Simulation summary

Q: What does HSE give for AuCuGa₂O₄ (P6̄m2, no. 187) (at 9 GPa)?
A: The calculated bandgap energy is 1.61 eV.

Task: estimate the HSE result for I₆KRbSn₂ (P4/mmm, no. 123).
Answer: calculated minimum direct band gap 0.960 eV